Simulation summary

When an O atom (neighbours Zn at 1.82 Å (which has 3 O), Ga at 1.88 Å (4 O), Zn at 1.90 Å (4 O); 2.99 Å from the defect) at an O vacancy (charge 0; the missing O was bonded to 2 Ga and 1 Zn; nearest metals Ga at 1.6 Å, Ga at 1.7 Å, Zn at 2.6 Å, Ga at 3.3 Å and Zn at 3.5 Å) in amorphous InGaZnO4 of low density (5.24 g/cm³) is calculated with r2SCAN with half a core hole (remark: such values missed their lab check; a learned potential made the glass), the defect-induced shift of the same atom's O K-edge onset is -0.86 eV and the shift of the intensity-weighted mean energy of the O K-edge absorption vs. the same atom with the defect absent is 0.07 eV.